Relaxed structures from a DFT study of these cases:
- bulk polar (Pca21) HfO2; stress-free
- bulk bcc W; stress-free
- a shorted capacitor of polar (Pca21) HfO2 (001) between W(110) electrodes; 8 cation planes thick, bcc W strained to fit the film, abrupt single-domain model

They can include metastable forms, forms that only their symmetry keeps from distorting, and reference structures, such as a clean host or a free molecule. Many lattices were held, and may come from another functional. Learned potentials proposed many of the starting structures, and made any amorphous part.

A periodic stack of film and electrode (3 H, 48 Hf, 99 O and 55 W atoms), relaxed in r2SCAN+rVV10 with its third lattice vector free:
205
Lattice="5.2214 0 0 0 15.0354 0 -2.3535 -5.4511 31.8975" pbc="T T T"
Hf 5.072 4.98 0.044
O 0.776 1.591 0.553
O 3.359 5.952 0.636
O 3.356 10.972 0.645
O 0.763 11.581 0.724
O 3.427 0.955 0.761
O 0.82 6.564 0.778
O 1.421 3.936 1.083
O 3.982 8.536 1.118
O 1.38 9.025 1.137
O 4.015 3.57 1.181
O 3.976 13.541 1.154
O 1.369 14.05 1.154
Hf 0.175 2.549 2.418
Hf 2.757 4.952 2.438
Hf 2.775 9.969 2.423
Hf 0.171 12.617 2.45
Hf 2.789 -0.117 2.474
Hf 0.17 7.634 2.456
O 1.925 1.606 3.118
O 4.514 5.919 3.124
O 4.531 10.924 3.143
O 4.543 0.89 3.167
O 1.908 6.625 3.186
O 1.928 11.651 3.161
O 1.198 3.951 3.645
O 3.815 3.569 3.678
O 3.824 8.585 3.678
O 1.224 8.992 3.686
O 3.846 13.574 3.708
O 1.231 13.991 3.702
Hf -0.18 4.93 4.946
Hf -0.168 -0.087 4.984
Hf 2.438 2.598 4.95
Hf 2.436 7.618 4.97
Hf -0.178 9.945 4.964
Hf 2.436 12.62 4.982
O 3.288 0.892 5.639
O 0.685 1.628 5.644
O 3.299 5.907 5.647
O 0.677 6.635 5.645
O 0.676 11.653 5.648
O 3.291 10.913 5.65
O 1.377 -1.038 6.224
O 3.99 3.557 6.209
O 1.38 3.976 6.196
O 3.989 8.569 6.213
O 1.374 8.986 6.213
O 3.986 13.582 6.225
Hf 2.778 -0.076 7.487
Hf 0.173 2.607 7.478
Hf 2.783 4.926 7.476
Hf 0.166 7.607 7.479
Hf 2.778 9.937 7.482
Hf 0.168 12.625 7.489
O 4.543 0.893 8.143
O 1.93 11.655 8.149
O 1.926 1.638 8.159
O 4.531 5.899 8.166
O 1.927 6.637 8.15
O 4.537 10.909 8.153
O 3.84 -1.449 8.734
O 1.229 -1.035 8.732
O 3.839 3.555 8.744
O 1.229 3.98 8.74
O 3.837 8.565 8.733
O 1.227 8.979 8.729
Hf -0.174 -0.073 9.994
Hf 2.424 2.613 10.009
Hf -0.186 4.921 10.01
Hf 2.433 7.603 9.995
Hf -0.176 9.935 9.99
Hf 2.438 12.628 9.992
O 3.276 0.889 10.645
O 0.671 11.659 10.645
O 0.668 1.645 10.674
O 3.285 5.894 10.692
O 0.667 6.642 10.657
O 3.287 10.909 10.66
O 3.981 -1.448 11.241
O 1.374 -1.032 11.237
O 3.981 8.566 11.248
O 1.374 8.981 11.242
O 3.975 3.551 11.282
O 1.361 3.984 11.283
Hf 2.774 -0.058 12.497
Hf 0.174 2.605 12.546
Hf 2.787 4.908 12.546
Hf 0.159 7.603 12.502
Hf 2.782 9.935 12.502
Hf 0.167 12.627 12.485
O -0.666 0.865 13.134
O 1.939 11.668 13.131
O 1.948 1.666 13.167
O -0.682 5.889 13.211
O 1.924 6.64 13.158
O -0.671 10.906 13.168
O 1.229 -1.029 13.74
O 1.222 8.978 13.749
O 3.852 -1.45 13.753
O 3.845 3.532 13.827
O 1.238 3.989 13.834
O 3.842 8.565 13.766
Hf 2.438 -2.396 14.965
Hf -0.191 -0.09 15.005
Hf 2.43 7.577 14.991
Hf -0.173 9.937 15.022
Hf 2.385 2.615 15.09
Hf -0.215 4.899 15.081
O 3.238 0.845 15.601
O 0.609 1.665 15.583
O 3.278 10.915 15.623
O 0.712 11.66 15.641
O 3.24 5.845 15.673
O 0.67 6.622 15.718
O 1.357 -1.051 16.241
O 1.376 8.966 16.242
O 3.946 -1.476 16.313
O 3.946 8.529 16.273
O 3.895 3.507 16.386
O 1.26 4.007 16.43
Hf 0.194 -2.429 17.48
Hf 2.769 -0.063 17.482
Hf 0.162 7.631 17.494
Hf 2.821 9.946 17.468
Hf 0.142 2.518 17.564
Hf 2.796 4.846 17.636
O 2.019 1.832 17.911
O -0.534 10.755 17.884
O -0.592 0.698 18.007
O -1.231 6.345 18.152
O 1.39 6.215 18.436
O 1.857 11.491 18.369
H -0.631 4.132 18.538
H 3.768 8.651 18.617
O 1.247 -1.018 18.715
O 1.305 8.953 18.714
O 3.766 -1.771 18.919
H 3.094 0.852 19.461
W 0.58 10.532 19.937
W 1.977 2.304 20.078
W -0.377 1.004 20.237
W -0.867 3.603 20.225
W 1.512 4.959 20.239
W -1.239 6.367 20.237
W 2.97 -3.237 20.255
W 1.129 7.58 20.28
W 0.059 -1.777 20.364
W 2.42 -0.527 20.376
W 3.524 9.073 20.356
W 1.551 -2.606 22.42
W 1.046 0.213 22.448
W 3.422 1.572 22.411
W 0.609 2.919 22.436
W 2.963 4.282 22.421
W 0.124 5.626 22.448
W 2.504 6.997 22.431
W -0.316 8.396 22.412
W 2.012 9.738 22.426
W -0.814 11.12 22.421
W -1.309 -1.196 22.504
W -0.834 3.579 24.648
W -1.29 6.323 24.641
W 1.079 7.683 24.644
W -1.776 9.062 24.624
W 0.587 10.418 24.646
W 2.971 -3.251 24.662
W 0.13 -1.877 24.673
W 2.491 -0.51 24.665
W -0.358 0.871 24.673
W 2.018 2.237 24.665
W 1.553 4.957 24.652
W 0.109 5.622 26.842
W 2.512 7.004 26.826
W -0.348 8.363 26.841
W -0.829 -3.93 26.878
W 1.536 -2.594 26.904
W -1.312 -1.221 26.871
W 1.06 0.16 26.88
W -1.773 1.563 26.907
W 0.598 2.915 26.896
W 2.964 4.272 26.907
W 2.008 9.746 26.867
W 1.039 7.591 28.936
W -1.725 9.08 28.937
W 2.553 -0.497 29.017
W -0.261 0.802 28.957
W 1.513 5.04 29.006
W 0.606 -4.697 29.14
W 2.884 -3.399 29.145
W 0.082 -2.027 29.106
W -0.84 3.699 29.111
W -1.381 6.311 29.125
W 2.02 2.118 29.179
O -1.011 -0.572 30.372
O 1.776 -1.798 30.503
O 0.972 3.655 30.495
O -1.672 7.896 30.649
O -1.772 2.838 30.735
O 0.903 8.776 30.663
Hf 0.061 2.159 31.814
Hf 2.683 4.526 31.833
Hf 0.038 7.183 31.827
Hf 2.659 9.474 31.791
Hf 0.186 -2.934 31.882

A periodic stack of film and electrode (3 H, 48 Hf, 99 O and 55 W atoms), relaxed in r2SCAN+rVV10 with its third lattice vector free:
205
Lattice="5.2214 0 0 0 15.0354 0 0.4143 -4.011 31.9774" pbc="T T T"
Hf 2.466 7.716 0.016
Hf 5.105 9.847 0.058
O 3.409 5.966 0.614
O 3.357 0.926 0.672
O 0.731 1.541 0.69
O 0.807 6.579 0.7
O 3.369 10.934 0.681
O 0.773 11.55 0.713
O 3.98 3.526 1.113
O 1.393 3.978 1.072
O 3.973 13.539 1.12
O 1.337 14.015 1.106
O 4.005 8.532 1.238
O 1.397 8.971 1.289
Hf 2.765 -0.084 2.424
Hf 0.155 2.549 2.418
Hf 2.78 4.936 2.406
Hf 0.157 12.619 2.436
Hf 0.208 7.569 2.517
Hf 2.809 9.983 2.51
O 1.907 1.6 3.141
O 4.533 5.88 3.129
O 4.502 0.896 3.16
O 1.952 6.615 3.178
O 4.557 10.922 3.179
O 1.923 11.659 3.165
O 1.214 3.955 3.64
O 3.814 3.561 3.661
O 3.86 8.568 3.734
O 3.824 13.582 3.678
O 1.211 13.989 3.676
O 1.249 8.974 3.752
Hf 2.439 2.591 4.946
Hf 5.042 -0.087 4.967
Hf 5.055 4.91 4.952
Hf 2.456 7.613 5.006
Hf 5.065 9.933 5.008
Hf 2.438 12.629 4.981
O 0.683 1.62 5.636
O 3.312 5.893 5.65
O 0.683 6.633 5.639
O 3.293 0.888 5.653
O 3.293 10.911 5.654
O 0.694 11.65 5.67
O 3.999 3.544 6.201
O 1.389 3.966 6.193
O 3.998 8.568 6.248
O 3.994 13.575 6.222
O 1.38 14.001 6.224
O 1.387 8.977 6.254
Hf 2.792 -0.087 7.493
Hf 0.178 2.589 7.475
Hf 2.792 4.916 7.474
Hf 0.18 7.603 7.5
Hf 2.79 9.944 7.507
Hf 0.182 12.629 7.5
O 1.938 1.627 8.148
O 1.946 6.637 8.146
O 4.551 0.878 8.159
O 4.549 5.886 8.153
O 4.556 10.908 8.161
O 1.939 11.659 8.173
O 3.849 3.544 8.729
O 1.239 3.967 8.725
O 1.245 -1.036 8.76
O 3.855 8.565 8.752
O 1.241 8.98 8.753
O 3.854 13.573 8.752
Hf 5.05 -0.092 10.018
Hf 2.44 2.59 9.996
Hf 5.052 4.914 9.992
Hf 2.445 7.608 10.001
Hf 5.057 9.943 10.011
Hf 2.443 12.63 10.024
O 0.672 1.638 10.646
O 0.673 6.645 10.644
O 3.283 0.866 10.661
O 3.289 5.883 10.654
O 3.285 10.898 10.658
O 0.679 11.666 10.677
O 1.375 3.971 11.249
O 1.376 -1.032 11.297
O 3.989 3.542 11.25
O 3.986 8.563 11.262
O 1.382 8.984 11.258
O 3.989 13.566 11.282
Hf 2.808 -0.082 12.54
Hf 0.181 2.585 12.51
Hf 2.793 4.91 12.5
Hf 0.178 7.605 12.494
Hf 2.792 9.943 12.515
Hf 0.196 12.626 12.543
O 4.597 0.831 13.129
O 1.977 1.673 13.113
O 4.558 5.876 13.141
O 1.945 6.647 13.13
O 4.589 10.865 13.127
O 1.978 11.69 13.156
O 3.89 -1.485 13.812
O 1.281 -1.016 13.849
O 3.857 3.533 13.77
O 1.244 3.988 13.774
O 3.865 8.541 13.786
O 1.256 8.98 13.762
Hf 2.401 2.634 15.009
Hf 5.021 4.928 15.01
Hf 2.424 7.555 14.992
Hf 5.047 9.905 14.988
Hf 5.049 -0.083 15.052
Hf 2.445 12.641 15.054
O 3.236 0.859 15.516
O 0.639 1.683 15.523
O 3.223 5.819 15.596
O 0.628 6.648 15.635
O 3.295 10.875 15.571
O 0.662 11.68 15.569
O 3.927 -1.398 16.345
O 3.944 3.512 16.315
O 1.278 4.034 16.338
O 3.922 8.586 16.346
O 1.36 8.888 16.278
O 1.326 -1.089 16.483
Hf 2.782 0.074 17.459
Hf 5.401 2.611 17.501
Hf 5.352 7.652 17.511
Hf 2.711 9.928 17.487
Hf 5.266 12.498 17.474
Hf 2.821 4.767 17.559
O 4.739 0.725 17.829
O 2.116 1.96 17.795
O 0.814 10.672 17.928
O 4.151 6.16 18.004
O 3.364 11.779 17.968
O 1.518 6.267 18.365
W 4.894 0.71 19.913
W 2.135 2.189 19.903
W 0.755 10.325 19.932
W 3.221 11.768 19.986
W 4.449 3.525 20.089
W 1.552 4.879 20.078
W 4.079 6.271 20.056
W 1.355 7.639 20.064
W 3.677 8.987 20.098
W 0.278 -1.926 20.249
W 2.598 -0.593 20.224
W 0.719 2.813 22.23
W 3.081 4.199 22.245
W 1.693 -2.671 22.311
W 4.055 -1.258 22.315
W 1.202 0.142 22.286
W 3.571 1.477 22.253
W 5.475 5.586 22.265
W 2.629 6.936 22.276
W 5.031 8.325 22.268
W 2.173 9.689 22.252
W 4.545 11.026 22.296
W 5.496 -1.948 24.513
W 2.634 -0.587 24.503
W 4.995 0.788 24.481
W 2.146 2.172 24.456
W 4.521 3.533 24.467
W 1.673 4.888 24.465
W 4.05 6.262 24.482
W 1.219 7.63 24.486
W 3.586 8.986 24.474
W 0.749 10.35 24.5
W 3.12 11.707 24.502
W 4.061 -1.289 26.731
W 1.206 0.111 26.704
W 3.583 1.478 26.68
W 0.727 2.852 26.668
W 3.122 4.222 26.688
W 5.466 5.587 26.698
W 2.619 6.938 26.715
W 4.995 8.296 26.698
W 2.18 9.686 26.734
W 4.542 11.063 26.705
W 1.705 -2.601 26.783
W 4.945 0.795 28.755
W 2.118 2.217 28.816
W 1.68 4.929 28.761
W 3.604 8.959 28.781
W 0.82 10.379 28.828
W 2.673 -0.472 28.915
W 0.392 -1.954 28.986
W 4.427 3.531 28.975
W 4.134 6.189 28.999
W 1.064 7.748 28.998
W 3.333 -3.384 29.106
O 2.865 7.516 30.113
O 1.492 -3.271 30.226
O 0.462 2.114 30.159
H 3.212 2.619 30.24
H 5.252 7.002 30.347
H 4.211 -2.46 30.406
O 1.321 -0.69 30.535
O 3.941 -0.018 30.57
O 1.032 9.261 30.629
O 3.672 10.103 30.633
O 4.203 4.807 30.668
O 1.599 4.852 30.783
Hf 5.425 10.897 31.819
Hf 2.842 -1.45 31.892
Hf 5.471 0.912 31.901
Hf 2.807 8.597 31.919
